{"formula": "monoclinic Y4NiPd3As4", "sg": "Pm, no. 6", "xc": "SevenNet-l3i5 (machine-learned potential)", "bulk modulus [GPa]": 106}
{"formula": "cubic ScZrCoZn", "sg": "F-43m, no. 216", "xc": "MACE-MPA-0 (machine-learned potential)", "bulk modulus [GPa]": 106}
{"formula": "H3SeBr", "sg": "R3m", "xc": "PBEsol+D3", "remark": "doubtful: it relaxed to a cell whose proportions differ from the given one's by over 8%", "bulk modulus [GPa]": 24}
{"formula": "orthorhombic Zn2GaNO2", "sg": "Cmc2_1, no. 36", "xc": "GGA-PBEsol", "bulk modulus [GPa]": 154}
{"formula": "monoclinic TaWSiC3", "sg": "Cm, no. 8", "xc": "GGA-PBEsol", "bulk modulus [GPa]": 232}
{"formula": "tetragonal VMoRu", "sg": "P4/nmm, no. 129", "xc": "GGA-PBEsol", "bulk modulus [GPa]": 261}
{"formula": "rhombohedral Sr2AsCl", "sg": "R-3m, no. 166", "xc": "GGA-PBEsol", "bulk modulus [GPa]": 31}
{"formula": "Ta4NbV2", "sg": "P21/m", "xc": "PET-OMat-S (machine-learned potential)", "bulk modulus [GPa]": 177}
{"formula": "orthorhombic BiInS3", "sg": "Pnma, no. 62", "xc": "PET-MAD-S 1.6 (machine-learned potential)", "bulk modulus [GPa]": 34}
{"formula": "cubic zirconium diselenide", "sg": "Fd-3m, no. 227", "xc": "GFN1-xTB (tight binding)", "bulk modulus [GPa]": 26}
{"formula": "monoclinic InAlGa2P3As", "sg": "Pm, no. 6", "xc": "PET-OMat-S (machine-learned potential)", "bulk modulus [GPa]": 68}
{"formula": "orthorhombic NbV2Ru6Zn3", "sg": "Immm, no. 71", "xc": "PET-OMAD-S (machine-learned potential)", "bulk modulus [GPa]": 230}